DFT results

| compound | space group | method | result |
|---|---|---|---|
| CaSn(OH)2Br2 | P3m1 | r²SCAN | nearest neighbours (O–H) 0.97 Å; nearest neighbours (Ca–O) 2.38 Å; nearest neighbours (Sn–O) 2.42 Å; nearest neighbours (H–Br) 2.81 Å |
| BaSr2TiO5 | Immm | r²SCAN | nearest neighbours (Ti–O) 1.94 Å; nearest neighbours (Sr–O) 2.50 Å; nearest neighbours (Ba–O) 2.91 Å |
| HfZrCu2Ga2 | P-6m2 | r²SCAN | nearest neighbours (Cu–Ga) 2.43 Å; nearest neighbours (Hf–Cu) 2.74 Å; nearest neighbours (Zr–Ga) 2.83 Å |
| BaIr5Si3 | Cmcm | r²SCAN | nearest neighbours (Ir–Si) 2.33 Å; nearest neighbours (Ba–Si) 3.36 Å |
| Li7Ca2CuN4 | Imm2 | r²SCAN | nearest neighbours (Cu–N) 1.83 Å; nearest neighbours (Li–N) 1.84 Å; nearest neighbours (Ca–N) 2.47 Å |
| Ce2UO6 | P-3m1 | r2SCAN+U | nearest neighbours (U–O) 2.13 Å; nearest neighbours (Ce–O) 2.36 Å |
| ZnTa2(P2O7)3 | P21/c | r²SCAN | nearest neighbours (P–O) 1.47 Å; nearest neighbours (Ta–O) 1.95 Å; nearest neighbours (Zn–O) 2.03 Å |
| Zn11Ga17Al | Cm | r²SCAN | nearest neighbours (Ga–Ga) 2.55 Å; nearest neighbours (Zn–Ga) 2.59 Å; nearest neighbours (Zn–Zn) 2.63 Å; nearest neighbours (Ga–Al) 2.64 Å |
| Ti3NbN | C2/m | r²SCAN | nearest neighbours (Ti–N) 2.04 Å; nearest neighbours (Ti–Nb) 2.62 Å |
| KCu2F5 | C2/c | r²SCAN | nearest neighbours (Cu–F) 1.86 Å; nearest neighbours (K–F) 2.73 Å |
| TiGeTe3 | Pnma | r2SCAN+rVV10 | nearest neighbours (Ge–Te) 2.72 Å; nearest neighbours (Ti–Te) 2.73 Å |
| Nb4GeC3 | P63/mmc | r²SCAN | nearest neighbours (Nb–C) 2.17 Å; nearest neighbours (Nb–Ge) 2.78 Å |
| Mg3FeAl12Si4O24(BO3)4 | Pm | r2SCAN+U | nearest neighbours (B–O) 1.34 Å; nearest neighbours (Si–O) 1.61 Å; nearest neighbours (Al–O) 1.80 Å; nearest neighbours (Mg–O) 1.94 Å; nearest neighbours (Fe–O) 2.01 Å |
| NiAuF | Cmc21 | r²SCAN | nearest neighbours (Ni–F) 2.02 Å; nearest neighbours (Ni–Au) 2.63 Å |
| ScCrV2O6 | P1 | r2SCAN+U | nearest neighbours (V–O) 1.93 Å; nearest neighbours (Cr–O) 1.99 Å; nearest neighbours (Sc–O) 2.03 Å |
| FeTiWO6 | P42nm | r2SCAN+U | nearest neighbours (W–O) 1.90 Å; nearest neighbours (Ti–O) 1.95 Å; nearest neighbours (Fe–O) 2.08 Å |
| Nb3GeC | Cmcm | r²SCAN | nearest neighbours (Nb–C) 2.16 Å; nearest neighbours (Nb–Ge) 2.63 Å |
| Heusler Ru2TaAl | Fm-3m | r²SCAN | nearest neighbours (Ru–Al) 2.66 Å; nearest neighbours (Ru–Ta) 2.66 Å |
| Pd3Au7 | C2/m | r²SCAN | nearest neighbours (Pd–Au) 2.82 Å; nearest neighbours (Au–Au) 2.85 Å |
| C13H7Cl2N2O2 | P-1 | r2SCAN+rVV10 | nearest neighbours (C–H) 1.08 Å; nearest neighbours (O–N) 1.26 Å; nearest neighbours (C–N) 1.37 Å; nearest neighbours (C–C) 1.38 Å; nearest neighbours (C–Cl) 1.73 Å |
| orthorhombic Li3AlF6 | - | r²SCAN | nearest neighbours (Al–F) 1.79 Å; nearest neighbours (Li–F) 1.86 Å |
| RbTlSiTeSe2 | C2/m | r2SCAN+rVV10 | nearest neighbours (Si–Se) 2.23 Å; nearest neighbours (Si–Te) 2.56 Å; nearest neighbours (Tl–Se) 3.03 Å; nearest neighbours (Rb–Se) 3.44 Å |
| Sr3GeBr2 | Immm | r2SCAN+rVV10 | nearest neighbours (Sr–Ge) 3.05 Å; nearest neighbours (Sr–Br) 3.16 Å |
| PrMgSn | I4/mmm | r²SCAN | nearest neighbours (Mg–Sn) 3.13 Å; nearest neighbours (Pr–Sn) 3.25 Å |